1. Al2NbWO4Cl8 in #12: r2SCAN+U+rVV10 (remark: the magnetic order is undecided) max. atomic moment 0.40 μ_B, magnetization 0.04 T, energetic preference for ferromagnetism over the lowest-lying alternative ordering 0.0 meV per magnetic atom
2. Ti2VMn in #225: revTPSS max. atomic moment 1.56 μ_B, magnetization 0.00 T, absolute value of the spin polarization at EF 0.00 %, energetic preference for ferromagnetism over the lowest-lying alternative ordering -29 meV per magnetic atom